Computed values

According to r2SCAN+rVV10, the (110) facet of V$_2$WFe (Fm$\bar{3}$m) (10.4 Å thick) (remark: doubtful: the reference from which the result counts may be unsound) has a surface energy of 2.83 J m⁻².
At the HSE06 level, the (001) facet of ordered Hf$_{0.5}$Zr$_{0.5}$N (Pmmn) (16.3 Å thick) shows a computed E$_g$ of 0.00 eV.